First-principles data

When orthorhombic TbGeBi (No. 63) is calculated with HSE06, the atomic volume is 25.6 A^3/atom.
When L21 MnCo2Al ((111) plane strained biaxially by +2.4%, remaining dimensions unchanged) is calculated with PBEsol (remark: without LO-TO splitting), the highest phonon wavenumber at q = 0 (without LO–TO splitting) is 348 1/cm.